First-principles data

1. Sn on Ru's site in amorphous Ru72B28, mean over sites: DFT-r2SCAN (remark: this method missed its lab check; a learned potential made the glass; some hops differ from the host atom's; only 1 site gave a value; sites were chosen for an easy hop of the host's atom) ΔQ relative to Ru self-diffusion (ΔEm − Eb, vacancy mechanism, Eb > 0 for attraction) -1.37 eV